DFT results

When splitting of chemisorbed CH$_2$CHC into adsorbed CHCHC and a hydrogen adatom on Si-terminated TaSi$_2$(10-12) is calculated with RPBE//rev-vdW-DF2 (remark: the surface itself rearranges), the activation barrier from the adsorbed reactant is 0.67 eV.

We ran transition-state theory on HSE06-D3(BJ)//r2SCAN+rVV10 on MoO2Cl2 adsorbed on a full inhibitor layer of butanoic acid (bound by nPrCOOH + NH2* → C4H7O2* + NH3; 4.3 per nm²), less one molecule per cell, on a-Si$_3$N$_4$ slab terminated by NH$_2$ (4.3 nm⁻²) and NH (4.3 nm⁻²) (1.16 nm² cell) (remark: not checked against measurements; one patch of a glass that a learned potential made; the slab has a lower form; with estimated vibrations) and found that its Arrhenius activation energy of molecular desorption (400 °C) is 0.90 eV, its log10 of the rate constant of molecular desorption in s⁻¹ (250 °C) is 9.2, its log10 of the rate constant of molecular desorption in s⁻¹ (400 °C) is 11.1 and its log10 of the rate constant of molecular desorption in s⁻¹ (550 °C) is 12.3.

We ran ωB97X-D3(BJ) on gaseous dmp (name: 3-dimethylaminopropyl radical) and found that its zero-point energy is 4.448 eV.

When the gas-phase dissociative ionization e⁻ + SnH2(OMe) → SnH2⁺ (as loosely held pieces) + OCH3 + 2 e⁻ is calculated with B2GP-PLYP-D3(BJ)//ωB97X-D3(BJ) (remark: not checked against measurements), the thermochemical threshold energy at 0 K is 9.81 eV.